First-principles data

| formula | space group | functional | formation energy per atom [eV/atom] |
|---|---|---|---|
| Ba4NiAsO8 | Cmmm | r2SCAN meta-GGA | -2.36 |
| Zr3S2Se2Te2 | P3m1 | rev-vdW-DF2 | -1.32 |
| Ti2Nb2Cr6CoNi | P2/m | r2SCAN meta-GGA | 0.07 |
| CuHgScTe3 | Cm | r2SCAN meta-GGA | -0.57 |